DFT results

With ωB97X-D3(BJ), we obtain for gaseous AlH(SiH3)⁺ (singlet, cation of: hydrido(silyl)aluminium) an E_ZPE of 0.849 eV, a lowest normal-mode frequency (harmonic) of 324 1/cm and a highest harmonic frequency ω_max of 2308 1/cm. With ωB97X-D3(BJ), we obtain for gaseous Sc(OMe)3 (name: trimethoxoscandium) an E_ZPE of 3.381 eV. With ωB97X-D3(BJ), we obtain for gaseous ReO⁻ (quintet, anion of: rhenium monoxide) an E_ZPE of 0.057 eV and a harmonic frequency ωe of 912 1/cm. With ωB97X-D3(BJ), we obtain for gaseous RuFCl3⁻ (quartet, anion of: trichlorofluororuthenium) an E_ZPE of 0.145 eV, a lowest normal-mode frequency (harmonic) of 26 1/cm and a highest harmonic frequency ω_max of 589 1/cm. Calculations on gaseous Nb(NH2)4⁺ (singlet, cation of: tetraamidoniobium) with ωB97X-D3(BJ) yield an E_ZPE of 2.743 eV. Calculations on gaseous TiCl2(OH)2 (name: dichlorodihydroxotitanium) with ωB97X-D3(BJ) yield an E_ZPE of 0.771 eV, a lowest normal-mode frequency (harmonic) of 118 1/cm and a highest harmonic frequency ω_max of 3935 1/cm. Calculations on gaseous Si(tBu)Cl2⁻ (singlet, anion of: (tert-butyl)dichlorosilicon) with ωB97X-D3(BJ) yield an E_ZPE of 3.385 eV. Calculations on gaseous SiH3Me⁺ (doublet, cation of: methylsilane) with ωB97X-D3(BJ) yield an E_ZPE of 1.563 eV, a lowest normal-mode frequency (harmonic) of 160 1/cm and a highest harmonic frequency ω_max of 3239 1/cm. With ωB97X-D3(BJ), we obtain for gaseous MoO2Cl(OiPr)⁺ (doublet, cation of: chloro(isopropoxo)dioxomolybdenum) (remark: the ion is at best metastable) an E_ZPE of 2.832 eV. Calculations on gaseous Mo(OH)2⁺ (quartet, cation of: dihydroxomolybdenum) with ωB97X-D3(BJ) yield an E_ZPE of 0.730 eV, a lowest normal-mode frequency (harmonic) of 118 1/cm and a highest harmonic frequency ω_max of 3830 1/cm. Calculations on gaseous MoCl5(SMe) (name: pentachloro(methanethiolato)molybdenum) with ωB97X-D3(BJ) yield an E_ZPE of 1.259 eV. With ωB97X-D3(BJ), we obtain for gaseous GeMe2(SiH3) (name: dimethyl(silyl)germanium) an E_ZPE of 2.669 eV. Calculations on gaseous IrHCl⁺ (triplet, cation of: chlorohydridoiridium) with ωB97X-D3(BJ) yield an E_ZPE of 0.218 eV. Calculations on gaseous AuCl(PF3) (name: chloro(trifluorophosphine)gold) with ωB97X-D3(BJ) yield an E_ZPE of 0.331 eV, a lowest normal-mode frequency (harmonic) of 70 1/cm and a highest harmonic frequency ω_max of 956 1/cm. With ωB97X-D3(BJ), we obtain for gaseous IF3⁺ (doublet, cation of: iodine trifluoride) an E_ZPE of 0.174 eV. With ωB97X-D3(BJ), we obtain for gaseous As(SH)3⁻ (doublet, anion of: tris(sulfanyl)arsine) an E_ZPE of 0.742 eV, a lowest normal-mode frequency (harmonic) of 32 1/cm and a highest harmonic frequency ω_max of 2747 1/cm.